{"compound": "gas-phase reaction BFCl2 → BCl2 + F", "method": "PBE0-D3(BJ)", "B-F distance to the leaving ligand in the reactant [Å]": 1.310, "total Wiberg-Mayer bond order to the leaving ligand": 0.99, "relaxed force constant of the bond that breaks [N/m]": 697, "Bader charge on the leaving ligand in the reactant [e]": -0.83, "electronic dissociation energy to unrelaxed fragments [kJ/mol]": 681}
{"compound": "GaMe3 adsorbed on hydroxylated wurtzite ZnO(0001), with 5.6 bridging OH per nm²", "system": "coverage 0.92 per nm², reacted: split into GaC2H6 (on O) and CH3 (on Zn), 1 Ga-C bond opened", "method": "RPBE-D3//r2SCAN+rVV10", "remark": "not checked against measurements; the slab has an unscreened polarization field; other products may be lower", "reactive adsorption energy from the gas (negative if exothermic) [eV]": -2.17}
{"compound": "the reaction cyclo[C(CH(CH3)2)CHCC(CH3)(O)CHCH]* → cyclo[C(CH(CH2)(CH3))CHCC(CH3)(O)CHCH]* + H* on Ru(10-15)", "method": "optB88-vdW//rev-vdW-DF2", "remark": "not checked against measurements", "reaction energy (each species adsorbed separately) [eV]": -0.34}
{"compound": "amorphous Al2O3", "system": "reaction Al-O + CH3OH → Al-OCH3 + H-O of one molecule with one Al-O bond, at one 1.91 Å bond picked as typical, with the attacked Al bonded to 5 O, and the leaving O to 4 Al at angles of 91°, 92° and 156° to the bond", "method": "r2SCAN on r2SCAN+rVV10 geometries", "remark": "barely checked against measurements; a learned potential made the glass; other bonds change too; probably about 0.2 eV too low, to judge by coupled cluster on molecules; the search is unsure in glasses with a metal; the attacked bond doesn't fully break", "activation barrier (from the molecule's lowest state beside the bond) [eV]": 1.56}